Computed values

Compound & Space group & System & Functional & Remark & Magnetic moment [μB per atom] & expt. \\
\hline
Mn₄AuZn₃ & P4/mmm & uniaxial strain ∥ [100]: +0.5% & PBEsol & - & 1.74 & - \\
LiNiP₂O₇ & C2 & +1.6% biaxial strain parallel to (100), zero out-of-plane strain & r2SCAN & - & 0.09 & - \\
PtFe & R3̄m & +4.5% [0001]/[11̄00] shear strain & PBE & - & 1.59 & unstrained PtFe (L1_0, P4/mmm): saturation moment per atom 1.7 μB (approximate value, magnetometry) \\
MoCo & R3̄m & - & PBE & not the ground state & 0.27 & - \\
HfZr₂Cr & Pmmm & - & PBEsol & - & 0.44 & - \\
PtCo₂Ni & P4/mmm & constrained to the FeCo₂Ni lattice & WC & - & 1.11 & - \\
V₃Al₉Sn & P6₃/mmc & - & PBE & - & 0.00 & - \\
NaBaCo₂F₇ & Imma & - & r2SCAN & - & 0.00 & - \\
Gd₂PbGe₂ & P4/mbm & - & PBE+U & - & 0.00 & - \\
Ba₂CoMoO₆ & Fm3̄m & pressurized to 4.5 GPa & PBE+U & - & 0.30 & - \\
RbCuAlN₂ & P4̄m2 & +1% biaxial strain parallel to (001) & PBE & - & 0.11 & - \\
Rb6FeNiO5 & Cm & - & r2SCAN & - & 0.15 & - \\
Cr2OTeI2 & Pmm2 & - & r²SCAN+rVV10 & - & 1.03 & - \\
KFe₂S₆ & Fd3̄m & pressurized to 4 GPa & PBE & not the ground state & 0.35 & - \\
Tl₂Hf₂MnF₁₄ & C2/m & - & PBE+U & - & 0.26 & - \\
Cr₃SiO₈ & Pmmm & - & PBE & - & 0.50 & - \\
VFeCl₆ & - & 2D form & optB86b-vdW & - & 0.38 & - \\
CrAlHfN₃ & I4mm & - & PBE & - & 0.40 & - \\
post-perovskite CaRhO₃ & - & - & PBEsol & - & 0.19 & - \\
SrLa₂Cr₂O₇ & I4/mmm & - & r2SCAN & - & 0.00 & - \\
ScCrH₂ & Pmmm & constrained to the ScVH₂ lattice & r2SCAN & - & 0.59 & - \\
SrEuTi₂O₆ & Fm3̄m & - & WC & - & 0.68 & - \\
NbCo₂Pt & P4/mmm & uniaxial strain ∥ [110]: +1% & PBEsol & - & 0.18 & - \\
CdMnSeTe & R3m & - & revTPSS & not the ground state & 1.25 & - \\